First-principles data

formula & symmetry & case & functional & result \\
\hline
Cd$_{2}$InVAs$_{4}$ & I-4 & Mg substitutional on Cd (Mg$_\text{Cd}$) (site 2 of 2), 1 in 8 & PBE & lattice parameter a 6.090 angstrom; unit cell dimension c 11.71 angstrom; ⟨d⟩ from the doped site to its 4 NNs 2.643 angstrom; volume change per atom -0.369 % \\
SnPtS$_{2}$Se$_{2}$ & C2/m & 2D sheet, 1 layer & PET-OMat-S+D3(BJ) (machine-learned potential) & enthalpy of formation -0.33 eV per atom \\
Nb$_{3}$S$_{4}$(0001) & P6$_{3}$/m & 8.4 Å film & r2SCAN+SOC & DOS near E$_{F}$ (about ±0.2 eV) 0.625 states/eV per atom \\
FeNiB$_{2}$ & Pmn2$_{1}$ & Mn substitutional on Fe (MnFe), 12.5% Mn & PBE & DOS near E$_{F}$ (about ±0.4 eV) 0.533 states/eV per atom; spin polarization near the Fermi level -25.10 %; net spin magnetic moment per cell 3.85 μ_B; maximum spin magnetic moment on a single atom 1.034 μ_B \\